{"compound": "La₂ScVS₆", "space_group": "P2₁/c, #14", "method": "r2SCAN meta-GGA", "⟨ωph⟩ [cm^-1]": 197, "ΘD from the first moment of the phonon DOS [K]": 378, "largest gap in the phonon spectrum [cm^-1]": 0, "vibrational energy at 0 K [meV per atom]": 36.7, "constant-volume specific heat capacity at 298 K [kJ/(kg K)]": 0.404}
{"compound": "Cs₃AlTe₃", "space_group": "P2₁/c, #14", "method": "r²SCAN+rVV10", "centroid of the Cs-projected phonon DOS [cm^-1]": 51, "centroid of the Al-projected phonon DOS [cm^-1]": 274, "centroid of the Te-projected phonon DOS [cm^-1]": 82}
{"compound": "erbium stannate", "space_group": "Fd3̄m, #227", "method": "r2SCAN meta-GGA", "centroid of the Er-projected phonon DOS [cm^-1]": 117, "centroid of the Sn-projected phonon DOS [cm^-1]": 226, "centroid of the O-projected phonon DOS [cm^-1]": 444}
{"compound": "Ag₃Mg₂PtO₆", "space_group": "C2/m, #12", "method": "r2SCAN meta-GGA", "centroid of the Ag-projected phonon DOS [cm^-1]": 126, "centroid of the Mg-projected phonon DOS [cm^-1]": 331, "centroid of the Pt-projected phonon DOS [cm^-1]": 198, "centroid of the O-projected phonon DOS [cm^-1]": 472}
{"compound": "RbLaSeS", "space_group": "R3m", "method": "r²SCAN+rVV10", "centroid of the Rb-projected phonon DOS [cm^-1]": 79, "centroid of the La-projected phonon DOS [cm^-1]": 110, "centroid of the Se-projected phonon DOS [cm^-1]": 122, "centroid of the S-projected phonon DOS [cm^-1]": 192}
{"compound": "Pd₃In₇", "space_group": "Im3̄m, #229", "method": "r2SCAN meta-GGA", "centroid of the Pd-projected phonon DOS [cm^-1]": 126, "centroid of the In-projected phonon DOS [cm^-1]": 100}
{"compound": "CaLaGaO₄", "space_group": "Pnma, #62", "method": "r2SCAN meta-GGA", "centroid of the Ca-projected phonon DOS [cm^-1]": 235, "centroid of the La-projected phonon DOS [cm^-1]": 133, "centroid of the Ga-projected phonon DOS [cm^-1]": 247, "centroid of the O-projected phonon DOS [cm^-1]": 397}
{"compound": "CsLuCdTe₃", "space_group": "Cmcm, #63", "method": "r²SCAN+rVV10", "centroid of the Cs-projected phonon DOS [cm^-1]": 53, "centroid of the Lu-projected phonon DOS [cm^-1]": 83, "centroid of the Cd-projected phonon DOS [cm^-1]": 102, "centroid of the Te-projected phonon DOS [cm^-1]": 99}
{"compound": "KNbO(P₂O₇)", "space_group": "P2₁/c, #14", "method": "r2SCAN meta-GGA", "centroid of the K-projected phonon DOS [cm^-1]": 103, "centroid of the Nb-projected phonon DOS [cm^-1]": 256, "centroid of the P-projected phonon DOS [cm^-1]": 647, "centroid of the O-projected phonon DOS [cm^-1]": 501}
{"compound": "mu-Nb₇Co₆", "method": "r2SCAN meta-GGA", "centroid of the Nb-projected phonon DOS [cm^-1]": 163, "centroid of the Co-projected phonon DOS [cm^-1]": 202}
{"compound": "thallium hexachlorostannate", "space_group": "Fm3̄m, #225", "method": "r²SCAN+rVV10", "centroid of the Tl-projected phonon DOS [cm^-1]": 31, "centroid of the Sn-projected phonon DOS [cm^-1]": 159, "centroid of the Cl-projected phonon DOS [cm^-1]": 164}
{"compound": "Ba₇Ag(BO₃)₆", "space_group": "P1̄, #2", "method": "r2SCAN meta-GGA", "centroid of the Ag-projected phonon DOS [cm^-1]": 182, "centroid of the Ba-projected phonon DOS [cm^-1]": 95, "centroid of the B-projected phonon DOS [cm^-1]": 854, "centroid of the O-projected phonon DOS [cm^-1]": 426}
{"compound": "perovskite sodium metaantimonate", "space_group": "Pnma, #62", "method": "r2SCAN meta-GGA", "centroid of the Na-projected phonon DOS [cm^-1]": 214, "centroid of the Sb-projected phonon DOS [cm^-1]": 247, "centroid of the O-projected phonon DOS [cm^-1]": 440}
{"compound": "MgHgTe₂", "space_group": "I4̄2d, #122", "method": "r²SCAN+rVV10", "centroid of the Mg-projected phonon DOS [cm^-1]": 228, "centroid of the Hg-projected phonon DOS [cm^-1]": 58, "centroid of the Te-projected phonon DOS [cm^-1]": 101}
{"compound": "calcium fluosilicate", "space_group": "R3̄, #148", "method": "r2SCAN meta-GGA", "centroid of the Ca-projected phonon DOS [cm^-1]": 231, "centroid of the Si-projected phonon DOS [cm^-1]": 569, "centroid of the F-projected phonon DOS [cm^-1]": 348}
{"compound": "WBrCl₃", "space_group": "P1̄, #2", "method": "r²SCAN+U+rVV10", "centroid of the W-projected phonon DOS [cm^-1]": 128, "centroid of the Br-projected phonon DOS [cm^-1]": 137, "centroid of the Cl-projected phonon DOS [cm^-1]": 193}